Calculated properties

LaHI2, sheet | r2SCAN+D3(BJ)-ATM | IP 6.76 eV
In₂SSe₂, sheet | DFT-r2SCAN | IP 6.48 eV
Cu₂FeAlO₄ (P3̄m1, #164), (112̄0) surface, 7.0 Å thick film | DFT-r2SCAN | IP 4.76 eV
Sc₂InN₃ (Pmmn, #59), (100) surface, 9.6 Å thick film | DFT-HSE06 | IP 4.41 eV
ZrS₂Br₂, neutral vacancy on the S sublattice (site 1 of 2) in a sheet, supercell size: 30 atoms | HISS (remark: doubtful) | IP 7.32 eV
Cs₅CuSb₂ (R3̄m, #166), (112̄0) surface, 6.3 Å thick film | DFT (LDA) | IP 1.05 eV
AgBr₃ (R3̄m, #166), (112̄0) surface, 12.5 Å thick film | revTPSS | IP 6.13 eV
K2BeO2 (P21/c), (010) surface, 8.6 Å film | HSEsol | IP 4.31 eV
LiO2Cl (P42/ncm), sheet, 2 layers | rev-vdW-DF2 | IP 5.01 eV
MgZn2O3 (C2221), (110) surface, 8.6 Å film | DFT (LDA) | IP 6.42 eV
LuMoO₄Cl (P1̄, #2), (001) surface, 13.0 Å thick film | DFT-r2SCAN | IP 8.30 eV
GaBP2 (P3m1), (11-20) surface, 3.5 Å film | DFT-PBEsol | IP 5.57 eV
CrPO₅, N-for-P substitution in a sheet, 1 out of 4 | HSE12s | IP 9.17 eV
In₂F₃ (C2/m, #12), (110) surface, 8.2 Å thick film | DFT-r2SCAN | IP 5.39 eV
Cs₅CuBi₂ (R3̄m, #166), (112̄0) surface, 16.1 Å thick film | DFT-r2SCAN | IP 2.11 eV
Mg3MoN4 (C2/m), (110) surface, 11.2 Å film | r2SCAN+D3(BJ) | IP 4.51 eV
ScSH (P6̄m2, #187), (112̄0) surface, 3.5 Å thick film | DFT (LDA) | IP 6.20 eV
InGaNAs (Cm, #8), (010) surface, 9.2 Å thick film | DFT-r2SCAN | IP 4.62 eV
LaSbP₂ (Cm, #8), (010) surface, 11.9 Å thick film | PBEsol+D3(BJ) | IP 4.36 eV
Sc₂Te₃ (C2/m, #12), (010) surface, 6.1 Å thick film | DFT-HSE06 | IP 5.25 eV
RuTlF6 (R-3m), (11-20) surface, 3.8 Å film | DFT-HSE06 | IP 9.13 eV
CsSrBr₃ (R3̄, #148), (112̄0) surface, 8.1 Å thick film | DFT-PBEsol | IP 6.55 eV
Na₂TiTeO₆ (R3̄, #148), (112̄0) surface, 5.4 Å thick film | DFT-HSE06 | IP 7.06 eV
InGaNSb (Pmn2₁, #31), (100) surface, 11.5 Å thick film | DFT-HSE06 | IP 4.90 eV
MgCd₄Se₅ (I4̄, #82), (100) surface, 14.4 Å thick film | BEEF-vdW | IP 5.78 eV
Tl2Pd3Se4 (Fmmm), (110) surface, 10.8 Å film | vdW-DF2 | IP 5.25 eV
KRhSe₂ (R3m, #160), (112̄0) surface, 7.7 Å thick film | WC | IP 3.48 eV
Cu2MoSe4 (P-42m), sheet, 2 layers | r2SCAN+rVV10 | IP 5.46 eV
In₃Ga₂As₂Sb₃ (I4̄m2, #119), (100) surface, 4.4 Å thick film | HISS | IP 5.18 eV
RbSnCl₃ (Amm2, #38), (010) surface, 15.2 Å thick film | HISS (remark: doubtful: the cells may differ in a second way, such as a distortion that only some of them made, so their differences needn't come from the stated change) | IP 5.86 eV
Cs₄RuO₄ (I4/m, #87), (100) surface, 4.3 Å thick film | DFT-r2SCAN (remark: not the ground state) | IP 1.69 eV
Sn₃Se₃S, neutral Se-on-Sn antisite (next to 2 S and 2 Se) in a sheet, supercell size: 28 atoms | DFT-PBEsol (remark: doubtful) | IP 5.03 eV